* monoclinic Cu$_{2}$SiS$_{3}$, Al-for-Si substitution: the study of a defect (r2SCAN, against HSE06's band edges) defect formation energy E$_{f}$ (E$_{F}$ at midgap, most favorable chemical potentials) -0.02 eV
* PdTh [Pnma], (210) facet: r²SCAN work function φ 3.29 eV
* Hf2TiN [P63/mmc]: r2SCAN+rVV10 (remark: the magnetic order is undecided) magnetic moment per atom 0.00 μB per atom
* Hf2Si [I4/mcm], (001) surface: LDA surface energy σ 2.57 J m-2
* RhBiSb [P21/c], (100) surface: the study of adsorption in BEEF-vdW (on RPBE's structures) BEEF-vdW error estimate for E$_{ads}$(H) 0.09 eV, σ(E$_{ads}$) of OOH from the BEEF-vdW ensemble 0.26 eV, BEEF-vdW error estimate for the adsorption energy of H relative to that of OOH 0.24 eV
* Sn$_{2}$Mg$_{2}$Sb$_{3}$P [C2]: HSE06 computed direct gap E$_{g}$^dir 1.10 eV, computed band gap with SOC 0.97 eV
* AlYS$_{3}$ [Ama2]: r2SCAN+rVV10 volume 25.3 A^3/atom
* tetragonal Ta [P4$_{2}$/mnm], dilute solid solution of scandium: r²SCAN solution energy of Sc on the Ta site 0.90 eV, solution energy of Sc on the Ta site at saturation 0.90 eV, ΔV per Sc-for-Ta substitution 2.3 Å3
* Ti2Ta2In [R-3m], (10-14) surface: r²SCAN work function φ 3.36 eV
* BiZnK [P$\bar{6}$m2], (11$\bar{2}$2) facet: RPBE surface energy σ 0.20 J m-2
* SnZrO$_{3}$ [R$\bar{3}$]: G0W0 with spin-orbit coupling computed band-gap energy 3.52 eV
* AlAgSeS [Cc]: HSE06 computed direct gap E$_{g}$^dir 2.72 eV, computed band gap with SOC 2.70 eV